{"formula": "Sr2Ni9Sb", "sg": "Cmmm", "xc": "r2SCAN", "shear modulus [GPa]": 56, "E [GPa]": 145}
{"formula": "Ta5Al3C", "sg": "P63/mcm", "xc": "r2SCAN", "shear modulus [GPa]": 132, "E [GPa]": 323}
{"formula": "CaGa2Sb2O7", "sg": "R32", "xc": "r2SCAN", "shear modulus [GPa]": 22, "E [GPa]": 59}
{"formula": "Li6Co5(P2O7)4", "sg": "P-1", "xc": "r2SCAN+U", "shear modulus [GPa]": 49, "E [GPa]": 125}
{"formula": "PrGa2Al2", "sg": "I4/mmm", "xc": "r2SCAN", "shear modulus [GPa]": 33, "E [GPa]": 87}
{"formula": "CuGa15Si16O48", "sg": "P31m", "xc": "r2SCAN", "shear modulus [GPa]": 69, "E [GPa]": 179}
{"formula": "Y3Pd2Ag3", "sg": "P-62m", "xc": "r2SCAN+rVV10", "shear modulus [GPa]": 32, "E [GPa]": 84}
{"formula": "Mg2Rh3Si", "sg": "P63/mmc", "xc": "r2SCAN", "shear modulus [GPa]": 65, "E [GPa]": 172}
{"formula": "SrMg6Zn3", "sg": "C2/m", "xc": "r2SCAN+rVV10", "shear modulus [GPa]": 30, "E [GPa]": 74}
{"formula": "rubidium barium phosphate", "sg": "Pnma", "xc": "r2SCAN", "shear modulus [GPa]": 30, "E [GPa]": 77}
{"formula": "ordered In0.75Ga0.25Bi", "sg": "P-43m", "xc": "r2SCAN+rVV10", "shear modulus [GPa]": 8, "E [GPa]": 21}
{"formula": "ErRhGe", "sg": "Pnma", "xc": "r2SCAN", "shear modulus [GPa]": 62, "E [GPa]": 162}
{"formula": "W24Mo7Ge", "sg": "Fm-3m", "xc": "r2SCAN", "shear modulus [GPa]": 147, "E [GPa]": 381}
{"formula": "Sc5Hf5Ge6", "sg": "Amm2", "xc": "r2SCAN", "shear modulus [GPa]": 74, "E [GPa]": 184}
{"formula": "SbTeSe4", "sg": "P-1", "xc": "r2SCAN+rVV10", "shear modulus [GPa]": 5, "E [GPa]": 13}
{"formula": "Mg2TeO5", "sg": "Cmcm", "xc": "r2SCAN+rVV10", "shear modulus [GPa]": 67, "E [GPa]": 173}
{"formula": "Ru5Ir3", "sg": "Pmm2", "xc": "r2SCAN", "shear modulus [GPa]": 185, "E [GPa]": 473}
{"formula": "Hf3C2", "sg": "Fddd", "xc": "r2SCAN", "shear modulus [GPa]": 126, "E [GPa]": 306}
{"formula": "Sc11Nb3O24", "sg": "P1", "xc": "r2SCAN+rVV10", "shear modulus [GPa]": 82, "E [GPa]": 214}
{"formula": "Bi3(Se2O5)(SeO3)3F", "sg": "P21", "xc": "r2SCAN", "shear modulus [GPa]": 20, "E [GPa]": 49}
{"formula": "Ag2CuPS4", "sg": "I-4", "xc": "r2SCAN", "shear modulus [GPa]": 14, "E [GPa]": 38}
{"formula": "Sc3PbC", "sg": "Pm-3m", "xc": "r2SCAN", "shear modulus [GPa]": 84, "E [GPa]": 198}
{"formula": "TiTa2W8", "sg": "C2/m", "xc": "r2SCAN", "shear modulus [GPa]": 109, "E [GPa]": 290}
{"formula": "γ-orthorhombic boron", "xc": "r2SCAN", "shear modulus [GPa]": 247, "E [GPa]": 544, "experiment": "B (amorphous): Young's modulus 441 GPa (rods, about 99 wt% boron); B (phase not stated): shear modulus 201 GPa (ceramic, ultrasonic velocity)"}